orthorhombic Ti3Ir2CuGaAl2 (Amm2, No. 38), (010)-oriented surface, film thickness 12.4 Å by HSE12s -> work function φ 4.47 eV
PdAuSb2 (P-3m1), (10-10) surface, 7.4 Å film by PBEsol -> work function φ 4.75 eV
orthorhombic ScTi2N2 (Immm, No. 71), (100)-oriented surface, film thickness 9.3 Å by PBEsol -> work function φ 3.13 eV
monoclinic Ru6Pt (C2/m, No. 12), (100)-oriented surface, film thickness 13.3 Å by vdW-DF3-opt2 -> work function φ 4.97 eV
rhombohedral AgSn2Sb (R-3m, No. 166), (11-20)-oriented surface, film thickness 4.2 Å by PBEsol -> work function φ 4.49 eV
tetragonal HfPt2 (I4/mmm, No. 139), (001)-oriented surface, film thickness 13.0 Å by HSE06 -> work function φ 4.69 eV
tetragonal Ca2Mg3La (P4/mmm, No. 123), (110)-oriented surface, film thickness 11.0 Å by r²SCAN+SOC -> work function φ 3.03 eV
D022-TiNi3, (100)-oriented surface, film thickness 3.5 Å by AM05 -> work function φ 3.76 eV
orthorhombic Ti6O (Cmmm, No. 65), (010)-oriented surface, film thickness 4.1 Å by PBEsol -> work function φ 3.66 eV
Zn2In3, thin (100)-oriented layer, thickness ≈ 11 Å by LDA -> work function φ 4.33 eV
monoclinic Ti2TaNb8 (C2/m, No. 12), (110)-oriented surface, film thickness 8.6 Å by LDA -> work function φ 3.61 eV
Sr2PdAl (R3m), (11-20) surface, 17.4 Å film by PBEsol -> work function φ 2.97 eV
orthorhombic TaWMo2 (Imm2, No. 44), (010)-oriented surface, film thickness 4.5 Å by r²SCAN+SOC -> work function φ 4.55 eV
BaAg, thin (010)-oriented layer, ≈10 Å thick, Ag → Au substitution at the outermost Ag sites by PBEsol -> work function φ 2.54 eV
orthorhombic NbMoSe3Te (Pmn2_1, No. 31), free-standing 2D crystal, number of layers: 1 by r²SCAN+D3(BJ) (remark: doubtful) -> work function φ 5.58 eV
Pd5Zn4Al (P4/mmm), (110) surface, 8.8 Å film by BEEF-vdW -> work function φ 4.86 eV